Simulation summary

According to r2SCAN meta-GGA, VO2F (space group P1) has a pressure derivative of the band gap of 52.8 meV/GPa, a calculated V(dE_g/dV) of -1.13 eV, a calculated logarithmic volume derivative of the minimum direct bandgap of -1.39 eV and a bulk modulus under hydrostatic loading of 21.5 GPa.
At the r2SCAN meta-GGA level, SiB6 (space group R-3m) shows a ħω_p of 3.15 eV, an RMS Fermi velocity of 4.05 ×10⁵ m/s, a product of resistivity and mean free path of 22.3 ×10⁻¹⁶ Ω m², a lowest plasma frequency ωp of 1.35 eV, an ωp,max of 3.74 eV and a product of resistivity and electron mean free path along the most favourable axis of 16.3 ×10⁻¹⁶ Ω m².